Computed values

## tetragonal Ba$_{3}$SnO$_{5}$ (I4/mcm)
r2SCAN meta-GGA results
incompressibility: 68 GPa

## YZn2Ge (P4/mmm)
r2SCAN meta-GGA results
real dielectric function ε$_{1}$(633 nm): -14
dielectric loss factor ε″ at 633 nm wavelength: 31